Q: What does r²SCAN+SOC give for Sc$_2$TiNbGe$_2$ (No. 115)?
A: The formation energy is -0.78 eV per atom.

Q: What does GGA-PBEsol give for Zr$_2$Mo$_3$Si$_4$ (No. 14)?
A: The formation energy is -0.77 eV per atom.

Q: What does GGA-PBEsol give for Ru$_2$PtCuAl$_2$ (No. 123)?
A: The formation energy is -0.41 eV per atom.

Task: estimate the r²SCAN result for ordered In$_{0.25}$Ga$_{0.25}$Al$_{0.5}$P$_{0.5}$As$_{0.5}$ (No. 8).
Answer: formation energy -0.52 eV per atom

Q: What does GGA-PBEsol give for RuCo2Ni2 (C2/m)?
A: The formation energy is 0.10 eV per atom.

Task: estimate the mBEEF result for NaAlPo$_2$ (No. 140) (remark: doubtful: it includes the strain energy of another functional's geometry).
Answer: formation energy -0.47 eV per atom

Task: estimate the r²SCAN result for CuIn$_2$Sb$_2$ (No. 14).
Answer: formation energy 0.01 eV per atom

Task: estimate the PET-OMAD-S (machine-learned potential) result for ordered LiTiPtAl$_{0.75}$Ga$_{0.25}$ (No. 107).
Answer: formation energy -0.51 eV per atom